Simulation summary

[transition-state theory on rev-vdW-DF2//r²SCAN+rVV10 (no better than guessing on published processes)] clean Cu(111) vs. methylated amorphous SiO₂ as a proxy for SiOCH, with Si-CH₃ and OH densities of 2.8 and 1.4 nm⁻², initial uptake of (tert-butylimido)tris(dimethylamido)tantalum with no inhibitor, precursor supplied at 10 Pa (remark: this method missed its lab check on sticking probabilities; first steps on ideal surfaces, not a film's selectivity; one patch of a glass that a learned potential made; the limits are for a further step that takes 1 s or no time; the slab may have a lower form; this approach missed its lab check on selectivity; uptake on Cu(111) may be too high; uptake on SiOCH may be too high): lower limit of log_10[R_uptake(Cu(111))/R_uptake(SiOCH)] at 150 °C = -2.6, lower limit of log_10[R_uptake(Cu(111))/R_uptake(SiOCH)] at 250 °C = -3.8, upper end of the range of log10(rate on Cu(111) / rate on SiOCH) for uptake at 150 °C = -1.0, upper end of the range of log10(rate on Cu(111) / rate on SiOCH) for uptake at 250 °C = -2.5